With LAK on r2SCAN geometries, we obtain for a Ga atom (bonded to 4 O at 1.80 to 1.90 Å) (the higher in coupling of 2 such) in low-density amorphous InGaZnO4 (5.53 g/cm³) (pristine, quenched model 1) (remark: such values missed their lab check; a learned potential made the glass) a ⁷¹Ga quadrupolar coupling constant C_Q of 20.8 MHz.
Calculations on *SiFCH3 → *SiCH3 + *F on Mo3Si(110) (Si-terminated) with harmonic transition-state theory on r2SCAN+rVV10//rev-vdW-DF2 (remark: the same calculation in rev-vdW-DF2 missed its lab check on barriers) yield a log10(kf/s⁻¹) at 200 °C of 7.0, a log10(kf/s⁻¹) at 300 °C of 7.9, a log10(kf/s⁻¹) at 400 °C of 8.6 and a log10 of the reverse rate coefficient in s⁻¹ per surface site at 300 °C, for unit coverages of the reacting species of 6.8.
With rev-vdW-DF2 on r2SCAN+rVV10 geometries, we obtain for the reaction Si-O + H2O → Si-OH + H-O of one molecule with one Si-O bond in methyl-terminated OSG (SiCOH) with Me/Si ≈ 0.33 (Si30C10O55H30 cell) (one bond chosen as representative, 1.6 Å long, coordination 4 O at the attacked Si and 2 Si at the leaving O, angle at that O 145°) (remark: barely checked against measurements; the glass is a bond-switching model; probably about 0.2 eV too low, to judge by coupled cluster on molecules) a TS energy (relative to the isolated molecule and bare glass) of 1.19 eV and a barrier height from the molecule's lowest-energy configuration adjacent to the bond of 1.44 eV.
Calculations on bare Ni(111) following hydrogen adsorption, 14.4 × 10¹⁴ cm⁻² H added (simulation cell with a 0.62 nm² cross-section parallel to the surface) with rev-vdW-DF2//r2SCAN+rVV10 (remark: its electronic state is in doubt; r2SCAN+rVV10 missed its lab check on level shifts) yield a surface work function of 5.33 eV and a work function change relative to the unmodified surface of -0.02 eV.
With rev-vdW-DF2, we obtain for CH3CH2CH2CH adsorbed on Pt(111) (remark: this method missed its lab check) a formation energy (reference species: CH4(g), H2(g)) of 2.22 eV.
With HSE06 on r2SCAN geometries, we obtain for a Zn atom (bonded to 4 O at 1.96 to 2.05 Å) in a-In-Zn-O (cation ratio In:Zn = 2:1) (pristine, quenched model 2) (remark: such values missed their lab check; a learned potential made the glass) a ⁶⁷Zn C_Q of 9.2 MHz.
Calculations on O on C's site next to P on Si's site in 4H-SiC (P63mc) (4H polytype, charge +1, on the Si site with 4 C at 1.88 to 1.89 Å and the C site with 4 Si at 1.88 to 1.90 Å, atom: P with 3 C at 1.84 to 1.85 Å, part of the defect) with PBEsol ΔSCF on r2SCAN geometries (remark: such values missed their lab check, which had only other elements) yield a P 2p XPS chemical shift vs. P on the Si site (q = +1) of -1.98 eV.
Calculations on a shorted capacitor of polar (Pca21) Hf0.5Zr0.5O2 (001) between C-ended TiC(111) electrodes (8 cation planes thick, ordered alloy, rock-salt TiC strained to fit the film, single domain, polarization counted from cubic fluorite) with LDA on r2SCAN+rVV10 geometries (remark: the same calculation in r2SCAN+rVV10 missed its lab check; an electrode reconstructed; an interface reacted; includes any change in the interface's bonding) yield an n-type Schottky barrier for P away from the electrode relative to P toward it of -0.20 eV.
With r2SCAN+rVV10 with PBEsol's Born charges and ε∞, we obtain for a rutile (100) TiO2/ZrO2 SL (3 and 1 cation planes in turn, stress-free, space group P2, the ideal rutile cell's axes, single domain at 0 K and fixed strain) (remark: this method missed its lab check; the cell is polar, so this may be a frozen ferroelectric's response; undoped rutile TiO2 comes out much too soft) an average total (electronic + ionic) dielectric constant of 86.3, a static dielectric constant along the stacking direction of 75.9, a zero-frequency relative permittivity along a of 75.9, a static εr along b of 85.9 and a total (ionic + electronic) dielectric constant in the c direction of 97.1.
Calculations on atomic site-swapping disorder in orthorhombic Al6Re (Cmcm, No. 63) (chemical long-range order 0.75 on a scale from 0 for random to 1 for ordered, stationary atoms, mean over directions) with r2SCAN + Kubo-Greenwood on PBEsol geometries (remark: not checked against measurements; the perfect host distorts too) yield a residual resistivity ρ0 of 169 μΩ·cm.
With r2SCAN+rVV10, we obtain for wurtzite Al0.67Sc0.33N(0001) sandwiched between short-circuited Re(0001) electrodes (8 cation layers thick, ordered alloy with zigzag minority-cation chains, hcp Re strained to match the film, single domain, abrupt interfaces) (remark: not checked against measurements) a ratio of the out-of-plane polarization in the middle of the film to that of the bulk of 101 %.
With ωB97X-D3(BJ), we obtain for gaseous PS2⁻ (singlet, anion of: phosphorus disulfide) a distance between the central P atom and a coordinating S atom of 1.965 angstrom and a ∠S–P–S of 115 °.
With PBEsol on r2SCAN geometries, we obtain for Ga substituting for Ru at the (10-11) coherent twin boundary in hexagonal elemental ruthenium (P63/mmc, No. 194) (remark: not checked against measurements) an E_seg at the tighter in-plane site of the fault, negative for binding of -0.497 eV.
Calculations on the ligand transfer F* + SiCl2(CH3)2 → Cl* + SiFCl(CH3)2, which hands Cl to a top Al atom (originally bonded to 2 O and 2 F) on amorphous Al2O3 film surface carrying 7.2 fluorine atoms per nm² (simulation cell with a 1.11 nm² cross-section parallel to the surface) with transition-state theory on ωB97M-V//r2SCAN+rVV10 (remark: r2SCAN+rVV10 missed its lab check on barriers; one patch of a glass that a learned potential made; the barrier may be largely the molecule's release from another site; the surface is metastable, as it has a lower form) yield a log10 of the rate per empty site in s⁻¹ for gas-phase reactant at 1 Torr crossing the barrier at 150 °C of -1.3, a log10 of the rate per empty site in s⁻¹ for gas-phase reactant at 1 Torr crossing the barrier at 250 °C of -1.0, a log10 of the rate per empty site in s⁻¹ for gas-phase reactant at 1 Torr crossing the barrier at 350 °C of -0.9, a log10 of the unimolecular rate constant in s⁻¹ at 150 °C, adsorbed state to transition state of 2.3, a log10 of the unimolecular rate constant in s⁻¹ at 250 °C, adsorbed state to transition state of 4.1 and a log10 of the unimolecular rate constant in s⁻¹ at 350 °C, adsorbed state to transition state of 5.3.
Calculations on the silylation channel of the gas-phase Ti(CH3)Cl3 + SiH4 reaction leading to Ti(SiH3)(CH3)Cl2 + HCl with ωB97X-D3(BJ) yield a Ti–Si internuclear separation for the new bond in the first-listed product of 2.53 angstrom, a MBO(Ti–Si) for the new bond in the first product of 0.95, a net atomic charge of Ti in the first product by Hirshfeld partitioning of 0.40 e, a length of the newly formed H–Cl bond in the second product of 1.28 angstrom and a H–Cl Mayer bond order in the second product (new bond) of 0.99.
Calculations on the reaction Si-H* + MoO2Cl2 → Si-Cl* + MoHO2Cl (ligand's swap with surface hydrogen) on Si(100)-(2×1), with one H on each dimer atom (1.18 nm² cell) with transition-state theory on RPBE//r2SCAN+rVV10 (remark: not checked against measurements) yield a base-10 logarithm of the per-site rate (s⁻¹, per free site) of barrier crossing from the gas at 1 Torr and 100 °C of -20.9, a base-10 logarithm of the per-site rate (s⁻¹, per free site) of barrier crossing from the gas at 1 Torr and 200 °C of -16.3, a base-10 logarithm of the per-site rate (s⁻¹, per free site) of barrier crossing from the gas at 1 Torr and 300 °C of -13.4 and a base-10 logarithm of the per-site rate (s⁻¹, per free site) of barrier crossing from the gas at 1 Torr and 400 °C of -11.3.
With TASK on r2SCAN geometries, we obtain for the F-43m SiGe host with nitrogen incorporated at 3.12% of the germanium lattice positions (7.3×10²⁰ cm⁻³) (ordered alloy, periodic neutral dopants on 3m-symmetry sites, pristine r2SCAN cell, no SOC) (remark: not checked against measurements) a theoretical average minority-spin in-gap impurity band energy relative to the VBM of 1.04 eV, a theoretical offset from the valence band maximum to the lower edge of the minority-spin in-gap dopant band of 0.62 eV, a theoretical top of the minority-spin in-gap impurity band relative to the VBM of 1.21 eV, a filling fraction of the minority-spin dopant-induced band in the bandgap of 0.0 %, a proportion of the impurity-induced minority-spin gap states residing on nitrogen of 10 % and an in-gap IB weight on the NN atoms of N (minority spin, ↓) of 31 %.
With B2GP-PLYP-D3(BJ)//ωB97X-D3(BJ), we obtain for the gas-phase dissociative electron attachment e⁻ + StBu → tBu + S⁻ (parent molecule: tert-butanethiyl radical) (remark: not checked against measurements) a thermochemical reaction threshold ΔE(0 K) of 0.87 eV.
Calculations on the step from cyclo[CCHCHCHCHCH]* and O* (initial state) to cyclo[CCCHCHCHCH]* and OH* (final state) on the Rh(111) facet with harmonic transition-state theory on optB88-vdW//rev-vdW-DF2 (remark: the same calculation in rev-vdW-DF2 missed its lab check on barriers) yield a common logarithm of the rate constant of the forward reaction in s⁻¹ per site, at 200 °C and unit coverages of -2.0, a common logarithm of the rate constant of the forward reaction in s⁻¹ per site, at 300 °C and unit coverages of 0.7, a common logarithm of the rate constant of the forward reaction in s⁻¹ per site, at 400 °C and unit coverages of 2.6 and a log10 of the reverse rate coefficient in s⁻¹ per surface site at 300 °C, for unit coverages of the reacting species of 3.9.
Calculations on the reaction HBpin → B(pin)* + H* (HBpin = pinacolborane) on clean Mo(110) (cell footprint 1.12 nm²) with rev-vdW-DF2//r2SCAN+rVV10 (remark: r2SCAN+rVV10 missed its lab check on barriers) yield an activation barrier relative to the adsorbed state of 0.08 eV and a saddle-point energy relative to the isolated reactants of -1.72 eV.
With r2SCAN+rVV10 on rescaled PBEsol geometries, we obtain for step B, running along a close-packed row and exposing a triangular microfacet, on the nitrogen-terminated (111) surface of cubic titanium(III) nitride (Fm-3m, No. 225) (single-height unreconstructed steps separated by 11.2 Å terraces on (553), edge termination ranked second in stability by PBEsol at the centre of the chemical potential window, lowest coordination number 2 on N, surplus of 0.33 N atoms per period with respect to bulk and terraces) (remark: this method missed its lab check; a single point with large forces left, so relaxing it would change the energy; run without spin, though a magnetic state lies lower; may include a rearrangement that the flat terrace's cell can't make; the unreconstructed terrace may be unstable against steps) an E_step per period (μ halfway between the pure-element limits) of 2197 meV, a step formation energy β per unit length (chemical potentials halfway between the elemental limits) of 733.7 meV/Å, a step energy per repeat unit under Ti-rich conditions (Δμ_Ti = 0 relative to elemental Ti) of 2879 meV and a step energy per repeat unit under N-rich conditions (Δμ_N = 0 relative to elemental N) of 1515 meV.
With PBE0-D3(BJ)/SMD//B3LYP-D4 with 12 explicit outer waters, we obtain for the aqueous half-reaction [MoOF5]²⁻ + H⁺ + e⁻ ⇌ [MoF5(OH)]²⁻ (remark: the method's mean absolute error on like measurements is 0.19 V) a standard reduction potential vs. SHE of -0.21 V.
With scalar-relativistic r2SCAN, we obtain for an isolated neutral Kr–Ba atom pair (lowest unrestricted SCF solution located) a ⟨S²⟩ at 3.75 Å of 0.00 and a ⟨S²⟩ at 4 Å of 0.03.
With r2SCAN+rVV10, we obtain for a C atom (in C6H17HfN2Se; bonded to 3 H and C; one of 2 alike) of the adsorbed product of the step O-Hf(NEtMe)3* + H2Se → O-Hf(NEtMe)2(SeH)* + HNEtMe (earlier: Hf(NEtMe)4 binds at O-H and loses NEtMe as HNEtMe) on α-cristobalite SiO2(101) with 4.9 single silanols per nm² (coverage 0.61 per nm²) (remark: the product may have lower forms) an internuclear distance of the carbon-hydrogen bond of 1.09 angstrom, a carbon–carbon bond length of 1.53 angstrom and a height above the topmost non-hydrogen atom of the adsorbate-free surface of 1.7 angstrom.